Calculated properties

Compound & Symmetry & System & Theory & Remark & Result \\
\hline
Al₃Ru₂ & I4/mmm & vacancy-assisted antimony migration, Al-substitutional, in a pair with V_Al, rich limits at Δμi = 0 or zero vacancy formation energy, whichever is reached first, without other compounds & RPBE on r2SCAN geometries & the same calculation in r2SCAN missed its lab check; an upper bound; diffusion in real samples may be far faster & diffusion activation energy at the equilibrium vacancy concentration under Ru-rich conditions 2.63 eV; diffusion activation energy at the equilibrium vacancy concentration under Al-rich conditions 3.75 eV \\
TaN & P-6m2 & vacancy-assisted indium migration, N-substitutional, in a pair with V_N, rich limits at Δμi = 0 or zero vacancy formation energy, whichever is reached first, without other compounds & optB86b-vdW on r2SCAN geometries & the same calculation in r2SCAN missed its lab check; may not be converged with the cell's size; a structure wasn't relaxed in its final electronic state; diffusion in real samples may be far faster & diffusion activation energy at the equilibrium vacancy concentration under Ta-rich conditions 5.37 eV; diffusion activation energy at the equilibrium vacancy concentration under N-rich conditions 8.04 eV \\
HfB₂ & P6/mmm & vacancy-assisted tungsten migration, Hf-substitutional, in a pair with V_Hf, rich limits at Δμi = 0 or zero vacancy formation energy, whichever is reached first, without other compounds & PBEsol on r2SCAN geometries & the same calculation in r2SCAN missed its lab check; may not be converged with the cell's size; a lower path may be missing; diffusion in real samples may be far faster & diffusion activation energy at the equilibrium vacancy concentration under Hf-rich conditions 11.75 eV; diffusion activation energy at the equilibrium vacancy concentration under B-rich conditions 8.52 eV \\
NiSi₂ & Fm-3m & vacancy-assisted rhodium migration, Si-substitutional, in a pair with V_Si, rich limits at Δμi = 0 or zero vacancy formation energy, whichever is reached first, without other compounds & optB86b-vdW on r2SCAN geometries & the same calculation in r2SCAN missed its lab check; a lower, disordered structure isn't counted; may not be converged with the cell's size; an upper bound; diffusion in real samples may be far faster & diffusion activation energy at the equilibrium vacancy concentration under Ni-rich conditions 1.79 eV; diffusion activation energy at the equilibrium vacancy concentration under Si-rich conditions 2.28 eV \\